MACE-MPA-0 (machine-learned potential) run on TiMo (Cmmm), +1% uniaxial strain along [001] finished: elastic strain energy = 0.865 meV per atom, longitudinal stress in uniaxial tension (+) or compression (−) = 1.733 GPa
PET-MAD-S 1.6 (machine-learned potential) run on Rb4Ca3CdCl12 (Im-3m), +0.75% uniaxial strain along [001] finished: elastic strain energy = 0.300 meV per atom, longitudinal stress in uniaxial tension (+) or compression (−) = 0.410 GPa